Calculated properties

According to DFT-LDA, AlTaW6 in #166 has a density of states within about 0.2 eV of the Fermi energy of 0.628 states/eV per atom. According to SevenNet-0 (machine-learned potential), Ga3PtRu2 in #123 has a volume per atom of 14.5 Å³ per atom. According to r2SCAN meta-GGA, Al4CoCu3Ta4 in #38 (at p = 15 GPa) has a lattice parameter a of 7.840 Å, a lattice constant b of 4.897 Å, a c of 8.292 Å, a crystal density of 11.28 g/cm^3, an average nearest-neighbor distance of 2.485 Å and a shortest Co nearest-neighbour distance of 2.329 Å. According to r2SCAN meta-GGA, O3PbSr in #74 (same cell size and shape as SrPtO3) has an average nearest-neighbor distance of 2.115 Å and a ⟨dNN⟩ (Pb site, 6-fold coordination) of 2.062 Å. According to SOGGA, AgBa4CuO8 in #65 has a density of states within about 0.4 eV of the Fermi energy of 0.670 states/eV per atom. At the PET-OMat-S (machine-learned potential) level, AuNi6Pt in #123 shows a volume per atom of 12.3 Å³ per atom. At the DFT-LDA level, As2FeY6 in #189 shows an elastic Debye temperature θD of 290.0 K. According to evGW0@r2SCAN, HfPtS6Sn in #156 (same cell size and shape as HfSnPtSe6) has a theoretical energy band gap of 1.61 eV. At the PET-OMAD-S (machine-learned potential) level, Ge3Sn6C in R3m shows a bulk modulus B0 of 53 GPa. At the HSE06 hybrid DFT level, fcc Rh (biaxially strained by +2% in the (110) plane, cell otherwise fixed) shows a density of states within about 0.2 eV of the Fermi energy of 0.920 states/eV per atom, a mean magnitude of the group velocity on the Fermi surface of 7.704 10⁵ m/s, a strain energy of 22.10 meV atom⁻¹ and an average in-plane normal stress (+ tensile, − compressive) of 12.45 GPa. At the DFT (PBEsol) level, N8SnZr5 in #216 (remark: doubtful) shows an εs of 75.0. According to DFT (PBEsol), Cu2InNi2Zr in #115 has a formation energy per atom of -0.30 eV per atom.